According to rev-vdW-DF2, SiH2N(C(CH3)(NCH3))(CH3)(ads) on Ir(111) has a d(N_ads–Ir_surf), shortest of 2.08 angstrom, a d(C_ads–Ir_surf), shortest of 2.09 angstrom, a d(Si_ads–Ir_surf), shortest of 2.33 angstrom, a max. C-N bond length (adsorbate) of 1.53 angstrom, an intramolecular C–C bond length of the adsorbed species of 1.52 angstrom and a N–Si bond distance in the adsorbate of 1.86 angstrom.